Calculated properties

monoclinic Ag2 Cd1 Ge1 S1 Te3 (space group Cm), 50% unlike-species pairs, Cm ordering
functional: LDA
remark: doubtful: it includes the strain energy of another functional's geometry
energy relative to the P1 ordering with 67% unlike pairs: 4.876 meV per atom